Simulation summary

| compound | symmetry | functional | remark | undoped carriers of each sign (300 K) [per cm³] | undoped carriers of each sign (600 K) [per cm³] | undoped carriers of each sign (900 K) [per cm³] |
|---|---|---|---|---|---|---|
| orthorhombic Sn4Te3Se | Cmmm, #65 | r²SCAN + SOC | The undoped crystal's own electrons and holes change the coefficient by 10 μV/K or more up to 10¹⁹ per cm³ at 300 K, up to 10¹⁹ at 600 K and up to 10²⁰ at 900 K, and the second set's often at heavier doping and lower temperature too. Those values, of which some even have their sign reversed, hang on the overlap, and on giving electrons and holes the same relaxation time. r2SCAN can close a real gap. HSE06 gives these bands no gap | 4.4e+18 | 1.3e+19 | 3.3e+19 |